Calculated properties

Crystal, Case, Functional, Remark, Result
clean (110) face of InAs, "reaction Mg (adatom) + In (top layer) → Mg (top layer) + In (adatom) (an adatom's exchange into the top layer), surface cell area 1.57 nm²", RPBE//r2SCAN+rVV10, not checked against measurements, energy of reaction -0.51 eV
the reaction CHNH2* → CHNH* + H* on Sc/Si-terminated ScSi(010) (axes c < a < b), -, r2SCAN+rVV10//rev-vdW-DF2, not checked against measurements, reaction energy at infinite separation of the adsorbed species -0.80 eV
bond scission of adsorbed CH3N(CH2)NH2 that gives CH2N(CH2)NH2* and H* on iridium (111), -, r2SCAN+rVV10//rev-vdW-DF2, not checked against measurements, reaction energy at infinite separation of the adsorbed species -0.26 eV
CH3N(C)CH* dissociation into CH3NCH* and C* on Rh(111), -, r2SCAN+rVV10//rev-vdW-DF2, not checked against measurements; the slab's lower magnetic state isn't used, reaction energy at infinite separation of the adsorbed species -0.73 eV
clean TiN(100), "reaction SiMe3(NMe2) → C5H14NSi* + H* (by C-H scission, with the H going to the surface's N; SiMe3(NMe2) = (dimethylamino)trimethylsilane), 1.16 nm² surface unit cell", rev-vdW-DF2//r2SCAN+rVV10, not checked against measurements, ΔE_rxn (separated reactants → adsorbed products) 0.04 eV
"stepped silicon (001)-(2×1) surface, nonrebonded SB edge structure, all other surface sites capped by H", "reaction SiH2CH3* + H* → SiH2* + CH4(g) (elimination from an adsorbed fragment; the group's CH3 leaves with the other site's H) at two neighbouring atoms of a step's edge (Si-SiH2CH3 and Si-H), surface cell area 4.73 nm²", RPBE//r2SCAN+rVV10, not checked against measurements, reaction energy to separated products at the most favourable site found 0.47 eV
scission of surface-bound CHCCHCCHCO into surface-bound CHCCHCCH and CO on Ru(0001), -, RPBE//rev-vdW-DF2, not checked against measurements, reaction energy at infinite separation of the adsorbed species -0.50 eV
W(110) (clean surface), "reaction HfCp(NMe2)3 → C11H22HfN3* + H* (by C-H scission; HfCp(NMe2)3 = (cyclopentadienyl)tris(dimethylamido)hafnium) at a full inhibitor layer of butanal (bound by butanal → C4H7O* + ½ H2; 4.0 per nm²), less one molecule per cell,, 1.48 nm² surface unit cell", r2SCAN+rVV10, not checked against measurements; other bonds change too, ΔE_rxn (separated reactants → adsorbed products) -2.13 eV
the reaction SiCl2F* → SiClF* + Cl* on Si-terminated IrSi(011) (axes b < a < c), -, r2SCAN+rVV10//rev-vdW-DF2, not checked against measurements, reaction energy at infinite separation of the adsorbed species -0.68 eV
the reaction SiF3I* → SiF3* + I* on Si-terminated tetragonal WSi2(112), -, RPBE//rev-vdW-DF2, not checked against measurements, reaction energy at infinite separation of the adsorbed species -1.47 eV
a-HfO2 (6.7 OH/nm²), "reaction O-H* + Hf(MeCp)2Me(OMe) → O-Hf(MeCp)2(OMe)* + CH4 (Hf(MeCp)2Me(OMe) = methoxo(methyl)bis(methylcyclopentadienyl)hafnium) at a full inhibitor layer of butanethiol (bound by BuSH + OH* → C4H9S* + H2O; 3.3 per nm²), 1.19 nm² surface unit cell", optB88-vdW//r2SCAN+rVV10, "not checked against measurements; a surface atom is drawn up, over an unknown barrier; one patch of a glass that a learned potential made", ΔE_rxn (separated reactants → adsorbed products) -0.92 eV
non-crystalline Si3N4 with 4.3 surface NH2 and 4.3 surface NH per square nanometer, "reaction CF3COOH → O2CCF3* + H* (opening one of the surface's Si-N bonds), 1.16 nm² surface unit cell", ωB97M-V//r2SCAN+rVV10, not checked against measurements; its edge-sharing tetrahedra may be unusually reactive; one patch of a glass that a learned potential made; the slab has a lower form, ΔE_rxn (separated reactants → adsorbed products) -1.49 eV
reaction Ti(N(CH3)2)2Cl2* + H* → Ti(N(CH3)2)2Cl* + HCl* on Al-terminated γ-TiAl(110), -, r2SCAN+rVV10//rev-vdW-DF2, this method puts whole depositions too far uphill; the slab's lower magnetic state isn't used, reaction energy at infinite separation of the adsorbed species 2.04 eV
(101)-oriented α-cristobalite SiO2 capped with 4.9 Cl atoms per nm² of surface, "reaction Ru(tmm)(CO)3 → Ru(tmm)(CO)2* + CO (Ru(tmm)(CO)3 = tricarbonyl(trimethylenemethane)ruthenium), 1.63 nm² surface unit cell", optB88-vdW//r2SCAN+rVV10, not checked against measurements, "ΔE_rxn (separated reactants → adsorbed products) 0.94 eV; ΔE, separated reactants → separated products 1.15 eV; desorption energy of the gaseous by-product 0.21 eV"
non-crystalline Si2N2O, "reaction Si-N + HF → Si-F + H-N of one molecule with one Si-N bond, one bond chosen for a low-lying TS, d(Si–N) = 1.75 Å, ∠Si–N–Si = 115° and 154° from this bond, 4 N on the attacked Si, 3 Si on the leaving N", rev-vdW-DF2 on r2SCAN+rVV10 geometries, the same calculation in r2SCAN+rVV10 missed its lab check on reaction energies; a learned potential made the glass; the attacked bond doesn't fully break, "reaction energy ΔE referenced to the isolated molecule and the bare glass, negative if favorable -0.09 eV"
"NH3_ads + O_ads → NH2_ads + OH_ads on Mo2N(001) (β phase, Mo/N-terminated)", -, optB88-vdW//rev-vdW-DF2, not checked against measurements; the program warned about an electronic state, reaction energy at infinite separation of the adsorbed species 0.12 eV
H2* dissociation to 2 H* on N(CH3)2/Mo(110) at a coverage of 2.7 N(CH3)2/nm², 1.12 nm² surface supercell, rev-vdW-DF2, not checked against measurements; an adsorbed state may be short-lived, reaction energy at infinite separation of the adsorbed species -1.11 eV
decomposition of chemisorbed or physisorbed AlHCl2 to surface-bound AlHCl and Cl on Al/Sc-terminated Al3Sc(111), -, rev-vdW-DF2, this method puts whole depositions too far uphill, reaction energy at infinite separation of the adsorbed species -0.30 eV
the reaction Ru(cyclo[C(CHCH3)CHCHCHCH])(EtCp)* → Ru(EtCp)* + cyclo[C(CHCH3)CHCHCHCH]* on Ru/Si-terminated CsCl-type RuSi(110), -, r2SCAN+rVV10//rev-vdW-DF2, this method puts whole depositions too far uphill, reaction energy at infinite separation of the adsorbed species -0.87 eV
reaction NiCp(NO)* → Ni(NO)* + (Cp)* on Al/Ni-terminated NiAl(110), -, optB88-vdW//rev-vdW-DF2, this method puts whole depositions too far uphill, reaction energy at infinite separation of the adsorbed species 1.36 eV
the reaction CH2CHC* + O* → CHCHC* + OH* on Co(0001), -, rev-vdW-DF2, not checked against measurements, reaction energy at infinite separation of the adsorbed species 0.26 eV
a-Al2O3 (7.2 OH/nm²), "reaction O-H* + AlMe3 → O-AlMe2* + CH4 (AlMe3 = trimethylaluminium) at a full inhibitor layer of acetic acid (bound by AcOH + OH* → C2H3O2* + H2O; 5.4 per nm²), less one molecule per cell,, 1.11 nm² surface unit cell", ωB97M-V//r2SCAN+rVV10, not checked against measurements; one patch of a glass that a learned potential made; the reference layer relaxed to a lower form; the slab has a lower form, "ΔE_rxn (separated reactants → adsorbed products) -2.30 eV; ΔE, separated reactants → separated products -2.15 eV"
adsorbed SiH4 + adsorbed F → adsorbed SiH3 + adsorbed HF on Si-terminated TaSi2(10-12), -, RPBE//rev-vdW-DF2, not checked against measurements, reaction energy at infinite separation of the adsorbed species 0.78 eV
"cyclo[C(CH3)(SiH)CHCHCHCH](ad) → CH3C5H4(ad) + SiH(ad) on PtSi(011) (Si-terminated, axes b < a < c)", -, r2SCAN+rVV10//rev-vdW-DF2, not checked against measurements, reaction energy at infinite separation of the adsorbed species 0.11 eV
reaction Mo(N(CH3)2)* → Mo(CH3NCH2)* + H* on Si-terminated tetragonal MoSi2(112), -, rev-vdW-DF2, this method puts whole depositions too far uphill, reaction energy at infinite separation of the adsorbed species -0.20 eV
clean (11-20) face of GaN, "reaction In (adatom) + Ga (top layer) → In (top layer) + Ga (adatom) (an adatom's exchange into the top layer), surface cell area 1.14 nm²", r2SCAN+rVV10, not checked against measurements, energy of reaction 1.30 eV
a-Ta2O5 (4.7 OH/nm²), "reaction [C4H9S]* + HfCl4 → Cl* + [C4H9S]HfCl3 at a full inhibitor layer of butanethiol (bound by BuSH + OH* → C4H9S* + H2O; 3.1 per nm²), 1.27 nm² surface unit cell", r2SCAN+rVV10, not checked against measurements; in the adsorbed product the ligand only bridges to the surface; one patch of a glass that a learned potential made; the slab has a lower form, ΔE_rxn (separated reactants → adsorbed products) -0.93 eV
the reaction AlCpI* → Al(Cp)* + I* on Al/Rh-terminated RhAl(110), -, RPBE//rev-vdW-DF2, this method puts whole depositions too far uphill, reaction energy at infinite separation of the adsorbed species -1.05 eV
"Si0.5Ge0.5(100)-(2×1) surface, each dimer atom capped by one F", "etch step (*Ge)2SiF2 + F(g) → (*Ge)SiF3 + *Ge• (F• breaking the Si-Ge back bond, from the Si side; once the site has reacted with 1 F2), initial Si site coordination: 2 F at 1.58/1.59 Å + 2 Ge at 2.37/2.37 Å, A_cell = 1.22 nm²", HSE06-D3(BJ)//r2SCAN+rVV10, not checked against measurements; a structure isn't fully relaxed; its electronic state is in doubt; one random arrangement of the alloy, energy of the product relative to the separated reactants -3.90 eV
*SiCl3N(C(CH3)(NCH3))(CH3) dissociation to *Me-amd + *SiCl3 on the Ni termination of δ-Ni2Si(100) (unit cell with b < a < c), "Me-amd: N,N'-dimethylacetamidinate", optB88-vdW//rev-vdW-DF2, "not checked against measurements; a lower, chelated state may have been missed", reaction energy at infinite separation of the adsorbed species -0.97 eV
Si40O40N18C10H14 model of amorphous SiOCN with 11 at.% hydrogen, "reaction Si-C + H2O → Si-OH + H-C of one molecule with one Si-C bond, at one 1.88 Å bond picked as typical, with the attacked Si bonded to 2 O, 1 N and 1 C, and the leaving C to 4 Si at angles of 105°, 111° and 122° to the bond", PBE0-D3(BJ) on r2SCAN+rVV10 geometries, the same calculation in r2SCAN+rVV10 missed its lab check on reaction energies; the glass is a bond-switching model; other bonds change too, "reaction energy ΔE referenced to the isolated molecule and the bare glass, negative if favorable -0.24 eV"
"amorphous Si36N22C28H54 (SiCN:H, [H] = 39 at.%)", "reaction Si-CH3 + CH3OH → Si-OCH3 + CH4 of one molecule with one Si-CH3 bond, scission of one 1.86 Å bond chosen for its low-lying transition state, with 2 N and 2 C around the attacked silicon and 3 H and 1 Si around the leaving carbon, whose other bonds lie 110°, 111° and 112° from it", r2SCAN on r2SCAN+rVV10 geometries, the same calculation in r2SCAN+rVV10 missed its lab check on reaction energies; the glass is a bond-switching model, "E_products − E_reactants (free molecule and empty glass as reactants, byproduct removed to the gas phase) -1.26 eV"